Simulation summary

- Ta₅Ge₃ (#140), Fᵢ center: DFT (PBEsol) binding energy of a single interstitial F atom 0.45 eV, ΔV on adding one F atom 11.6 Å^3, change in total magnetic moment of the cell on adding one F atom 0.00 μB
- Sc₃ZrN₃ (#217), Fᵢ center: r2SCAN meta-GGA binding energy of a single interstitial F atom 5.07 eV, ΔV on adding one F atom 1.0 Å^3, change in total magnetic moment of the cell on adding one F atom 0.00 μB